First-principles data

DFT-r2SCAN predicts that monoclinic HfCoZn3 (P21/m, monoclinic) has an ε_1 at 633 nm of -1.3 and an ε_2 at 633 nm of 25. DFT-r2SCAN predicts that monoclinic Ca3Ni4Si2 (C2/m, monoclinic) has an ε_1 at 633 nm of -1.9 and an ε_2 at 633 nm of 13.